Calculated properties

Calculations on tungsten segregated at the Cu(111)∥C-terminated 3C-SiC(-1-1-1) coincidence interface (most stable site, one solute atom per 0.72 nm², matched at 13:9 surface cells, rotated by 13.9°, SiC strained by -1.4% and -1.4%) with DFT-r2SCAN (remark: an idealized interface, with no sites tried inside the SiC) yield a distance from the W solute to the nearest C atom of 2.21 Å, a distance from the W solute to the nearest Cu atom of 2.52 Å, a distance from the W solute to the nearest Si atom of 2.73 Å, a Q_Bader(W solute) of 1.12 e, an on-site moment of the W solute by Hirshfeld population analysis of 0.21 μB and a Voronoi atomic volume of segregated W of 11.5 Å^3.